compound	symmetry	functional	remark	energy of mixing from Cd2ZnSeTe2 and Cd2MgSeTe2 in the P3m1 structure [meV/atom]
Cd₄MgZnSe₂Te₄	P3m1, No. 156	AM05	doubtful: it includes the strain energy of another functional's geometry	-20.41